First-principles data

## amorphous Zn79In11Si10 oxide
r2SCAN with HSE06's shift results
remark: a learned potential made the glass
index of refraction (n) for 633 nm light: 1.974

## amorphous In72Sn16Al12 oxide
r2SCAN with HSE06's shift results
remark: a learned potential made the glass
index of refraction (n) for 633 nm light: 2.086

## Sn0.45Ge0.26In0.18Ga0.11O1.855 glass
r2SCAN with HSE06's shift results
remark: a learned potential made the glass
index of refraction (n) for 633 nm light: 2.017

## Si–C–H glass (46 at.% Si, 47 at.% C and 7 at.% H, mass density 2.672 g cm⁻³)
r2SCAN with HSE06's shift results
remark: a learned potential made the glass; this method failed a lab check: refractive index
index of refraction (n) for 633 nm light: 2.808

## amorphous Sn65In22Al13 oxide
r2SCAN with HSE06's shift results
remark: a learned potential made the glass
index of refraction (n) for 633 nm light: 2.036

## In0.71Sn0.29O1.645 glass
r2SCAN with HSE06's shift results
remark: a learned potential made the glass
index of refraction (n) for 633 nm light: 2.122

## amorphous Si69La12Ca10Li9 oxide
r2SCAN with HSE06's shift results
remark: a learned potential made the glass
index of refraction (n) for 633 nm light: 1.598

## amorphous Al70Mg24La6 oxide
r2SCAN with HSE06's shift results
remark: a learned potential made the glass
index of refraction (n) for 633 nm light: 1.697

## In0.5Si0.3Ga0.11Al0.09O1.65 glass
r2SCAN with HSE06's shift results
remark: a learned potential made the glass
index of refraction (n) for 633 nm light: 1.829

## Ga0.34In0.33Zn0.33O1.335 glass
r2SCAN with HSE06's shift results
remark: a learned potential made the glass
index of refraction (n) for 633 nm light: 2.030

## Sn0.5Zn0.5O1.5 glass
r2SCAN with HSE06's shift results
remark: a learned potential made the glass
index of refraction (n) for 633 nm light: 2.072

## amorphous Ga41In31Ge15Sn13 oxide
r2SCAN with HSE06's shift results
remark: a learned potential made the glass
index of refraction (n) for 633 nm light: 1.972